Calculated properties

Compound, System, Method, Remark, Result
"Si(100)-(2×1), with one OH and one H on each dimer, and every OH on the same side of the row", "band of the symmetric Mo-O stretch of O bonded to Mo (one mode per cell) at the reacting site after the step O-H* + MoO2Cl2 → O-MoO2Cl* + HCl, 1.2 nm² cell", DFT-PBEsol, not checked against measurements; the product may have lower forms, absolute IR intensity A per cell (E-field perpendicular to the surface) 0.4 km/mol
α-cristobalite SiO2(101) with a single-silanol density of 4.9 nm⁻², "band of the Si-O stretch of OH bonded to Hf and Si (mixed with the motion of the slab's own bonds; one mode per cell) at the reacting site after the step O-HfCl3* + N2H4 → O-HfCl2(NHNH2)* + HCl (earlier: HfCl4 binds at O-H and loses Cl as HCl), supercell cross-section 1.6 nm²", rev-vdW-DF2, not checked against measurements; the product may have lower forms, absolute IR intensity A per cell (E-field perpendicular to the surface) 55 km/mol
"hydroxylated monoclinic HfO2(-111), with 2.3 terminal OH and 2.3 bridging OH per nm²", "band of the Si-N stretch of N bonded to two C, Hf and Si (mixed with the skeletal bend at N bonded to two C, Hf and Si; symmetric Si-C stretch of CH3 bonded to Si; one mode per cell) at the reacting site after the step O-H* + SiMe2(NMe2)2 → O-SiMe2(NMe2)* + HNMe2, 1.3 nm² cell", rev-vdW-DF2, not checked against measurements; the product may have lower forms, absolute IR intensity A per cell (E-field perpendicular to the surface) 11 km/mol
β-Si3N4(0001) with 6.0 NH2/nm² and 6.0 NH/nm², "band of the scissor of NH2 bonded to Si (2 modes per cell) at the reacting site before the step N-H* + SiMe3Cl → N-SiMe3* + HCl, supercell cross-section 1.5 nm²", r2SCAN+rVV10, not checked against measurements, absolute IR intensity A per cell (E-field perpendicular to the surface) 61 km/mol
surface-hydroxylated α-Al2O3(0001) with bridge-bonded OH at an areal density of 15.3 nm⁻², "band of the Mo-F stretch of F bonded to Mo (mixed with the bend of OH bonded to two Al; the higher in wavenumber of 2 such; one mode per cell) at the reacting site after the step O-H* + MoF6 → O-MoF5* + HF, supercell cross-section 1.4 nm²", DFT-PBEsol, "not checked against measurements; the product may have lower forms; rough, from few k-points", per-cell infrared absorption intensity summed over x and y in the surface plane 41 km/mol
hydroxylated m-ZrO2(-111) surface at a bridging OH coverage of 4.5 nm⁻², "band of the skeletal bend at Zr bonded to Cl and six O (mixed with the Hf-O stretch of O bonded to Hf and two Zr; bend of OH bonded to Hf and Zr; one mode per cell) at the reacting site after the step O-H* + HfCl4 → O-HfCl3* + HCl, supercell cross-section 1.3 nm²", rev-vdW-DF2, not checked against measurements; the product may have lower forms, absolute IR intensity A per cell (E-field perpendicular to the surface) 100 km/mol
(111)-oriented bixbyite In2O3 with a hydroxylated surface (bridging OH: 3.4 nm⁻²), "band of the O-H stretch of OH bonded to two In (one mode per cell) at the reacting site before the step O-H* + SiMe3(NMe2) → O-SiMe3* + HNMe2, supercell cross-section 1.8 nm²", rev-vdW-DF2, not checked against measurements, absolute IR intensity A per cell (E-field perpendicular to the surface) 12 km/mol
clean Mo(110) surface, "band of the in-plane vibration of H bonded to three Mo (mixed with the up-and-down vibration of H bonded to three Mo; the higher in wavenumber of 2 such; one mode per cell) at the reacting site before the step F* + H* → HF (earlier: HF dissociates at a bond to H), supercell cross-section 1.1 nm²", r2SCAN+rVV10, not checked against measurements, absolute IR intensity A per cell (E-field perpendicular to the surface) 0.8 km/mol
(2×1)-reconstructed Ge(100) surface with each dimer capped by one OH and one H and all OH on the same side of the row, "band of the umbrella of CH3 bonded to N (3 modes per cell) at the reacting site after the step O-H* + Hf(NEtMe)4 → O-Hf(NEtMe)3* + HNEtMe, supercell cross-section 1.3 nm²", rev-vdW-DF2, not checked against measurements; the product may have lower forms, absolute IR intensity A per cell (E-field perpendicular to the surface) 0.2 km/mol